DFT results

Calculations on CsYS2 (space group P63/mmc) with DFT-PBEsol (remark: without LO-TO splitting) yield a highest-frequency Γ mode without LO–TO splitting of 303 cm⁻¹.
With MEAM (force field), we obtain for Pd4Ni (space group No. 139) (-2% [110] uniaxial strain) (remark: without LO-TO splitting) a highest-frequency Γ mode without LO–TO splitting of 227 cm⁻¹.
With MACE-MPA-0 (machine-learned potential), we obtain for MoAu3 (space group No. 166) (remark: without LO-TO splitting) a highest-frequency Γ mode without LO–TO splitting of 162 cm⁻¹.
Calculations on Mo3Rh2Cu3 (space group No. 115) with DFT-PBEsol (remark: without LO-TO splitting) yield a highest-frequency Γ mode without LO–TO splitting of 235 cm⁻¹.
Calculations on rock-salt niobium(IV) carbide with PET-MAD-S 1.6 (machine-learned potential) (remark: without LO-TO splitting) yield a highest-frequency Γ mode without LO–TO splitting of 417 cm⁻¹. Experimentally, it has a zone-centre TO phonon of 17 THz (zone-centre optical mode, TO and LO not distinguished).
With DFT-PBEsol, we obtain for wolframite-type gallium tantalate (space group No. 13) (ε_biax = +1.2% in the (001) plane) (remark: without LO-TO splitting) a highest-frequency Γ mode without LO–TO splitting of 805 cm⁻¹.
Calculations on AgK2Rb2F5 (space group No. 12) with PET-MAD-S 1.6+D3(BJ) (machine-learned potential) (remark: without LO-TO splitting) yield a highest-frequency Γ mode without LO–TO splitting of 269 cm⁻¹.
With rVV10, we obtain for Mo3SSe3Te2 (space group No. 156) (remark: without LO-TO splitting) a highest-frequency Γ mode without LO–TO splitting of 338 cm⁻¹.
With DFT-PBEsol, we obtain for Al3N2P (space group No. 156) (remark: without LO-TO splitting) a highest-frequency Γ mode without LO–TO splitting of 698 cm⁻¹.
Calculations on oxygen difluoride (space group No. 141) with PBEsol+D3 (remark: without LO-TO splitting) yield a highest-frequency Γ mode without LO–TO splitting of 950 cm⁻¹.
With PET-MAD-S 1.6 (machine-learned potential), we obtain for HfSi3C4 (space group P-4m2) (remark: without LO-TO splitting) a highest-frequency Γ mode without LO–TO splitting of 883 cm⁻¹.
With DFT-r2SCAN, we obtain for AgHg2GaTe4 (space group No. 121) (remark: without LO-TO splitting) a highest-frequency Γ mode without LO–TO splitting of 192 cm⁻¹.
Calculations on CsY2TlTe4 (space group No. 187) with DFT-PBEsol (remark: without LO-TO splitting) yield a highest-frequency Γ mode without LO–TO splitting of 189 cm⁻¹.
Calculations on CsNaS (space group R-3m) with PET-OMAD-S (machine-learned potential) (remark: without LO-TO splitting) yield a highest-frequency Γ mode without LO–TO splitting of 224 cm⁻¹.
Calculations on cobalt disilicide (space group No. 123) with rVV10 (remark: without LO-TO splitting) yield a highest-frequency Γ mode without LO–TO splitting of 500 cm⁻¹.
With DFT-PBEsol, we obtain for PtGeS (space group Pca21) (remark: without LO-TO splitting) a highest-frequency Γ mode without LO–TO splitting of 361 cm⁻¹.
Calculations on KSrSCl (space group No. 160) with DFT-r2SCAN (remark: without LO-TO splitting) yield a highest-frequency Γ mode without LO–TO splitting of 224 cm⁻¹.
With DFT (LDA), we obtain for Ag2ScSn (space group No. 123) (remark: without LO-TO splitting) a highest-frequency Γ mode without LO–TO splitting of 234 cm⁻¹.
With MACE-MPA-0+D3(BJ) (machine-learned potential), we obtain for YInSe3 (space group P3m1) (remark: without LO-TO splitting) a highest-frequency Γ mode without LO–TO splitting of 247 cm⁻¹.
With DFT-r2SCAN, we obtain for BaCaMgTe3 (space group No. 63) (ε_biax = -1.5% in the (100) plane) (remark: without LO-TO splitting) a highest-frequency Γ mode without LO–TO splitting of 280 cm⁻¹.
With DFT-r2SCAN, we obtain for Sr2IrCd (space group No. 8) (remark: without LO-TO splitting) a highest-frequency Γ mode without LO–TO splitting of 179 cm⁻¹.
With DFT-PBEsol, we obtain for SrCaAsBr (space group No. 160) (remark: without LO-TO splitting) a highest-frequency Γ mode without LO–TO splitting of 205 cm⁻¹.
Calculations on Mn2CoIn (space group No. 99) with DFT-PBEsol (remark: doubtful; without LO-TO splitting) yield a highest-frequency Γ mode without LO–TO splitting of 264 cm⁻¹.
Calculations on In6WO12 (space group No. 148) (ε_biax = +1.5% in the (0001) plane) with DFT-PBEsol (remark: without LO-TO splitting) yield a highest-frequency Γ mode without LO–TO splitting of 797 cm⁻¹.
With BLYP, we obtain for BaLuO6I (space group No. 149) (remark: without LO-TO splitting) a highest-frequency Γ mode without LO–TO splitting of 553 cm⁻¹.
With DFT (LDA), we obtain for BaCaBO3F (space group No. 174) (remark: without LO-TO splitting) a highest-frequency Γ mode without LO–TO splitting of 1294 cm⁻¹.
With PET-OMat-S (machine-learned potential), we obtain for ScAgSe2 (space group P-421m) (remark: without LO-TO splitting) a highest-frequency Γ mode without LO–TO splitting of 217 cm⁻¹.
With PET-OMat-S (machine-learned potential), we obtain for Zr4TiCu (space group P4/mmm) (remark: without LO-TO splitting) a highest-frequency Γ mode without LO–TO splitting of 208 cm⁻¹.
With DFT (LDA), we obtain for cubic calcium metasilicate perovskite (space group No. 221) (ε_biax = +4.5% in the (110) plane) (remark: without LO-TO splitting) a highest-frequency Γ mode without LO–TO splitting of 727 cm⁻¹.
Calculations on K2BaMgP2 (space group P-4m2) with DFT-PBEsol (remark: without LO-TO splitting) yield a highest-frequency Γ mode without LO–TO splitting of 261 cm⁻¹.
With DFT-PBEsol, we obtain for Sc2RuPt (space group P4/mmm) (+2% biaxial strain in the (100) plane) (remark: without LO-TO splitting) a highest-frequency Γ mode without LO–TO splitting of 318 cm⁻¹.
With DFT-r2SCAN, we obtain for ZnIn2SnO6 (space group No. 146) (+2.4% [0001] uniaxial strain) (remark: without LO-TO splitting) a highest-frequency Γ mode without LO–TO splitting of 628 cm⁻¹.